Simulation summary

At the DD-RSH-CAM, with the vacuum from r2SCAN+rVV10 level, the (0001) surface of KSbO3 (potassium metaantimonate) (space group No. 148) shows a DD-RSH-CAM ionization energy (IE) of the lowest-energy facet of 6.37 eV and an electron affinity (EA) from the DD-RSH-CAM hybrid functional of -0.13 eV.
According to DFT (r2SCAN), CoDySi3 (space group No. 187) (remark: 4f moments left out) has a net spin moment of 0.0 μ_B/atom.
According to GW (G0W0 from r2SCAN), TlScTe2 (space group R-3m) (start: r²SCAN) has a calculated VBM–CBM gap of 0.9 eV.
According to VASP (PBE), AlIn3As4 strained by +2% and capped with InAs, cation layer first (remark: positive if it keeps its carrier in the second material) has a valence band offset of -0.110 eV and a conduction band edge discontinuity at the interface of -0.306 eV.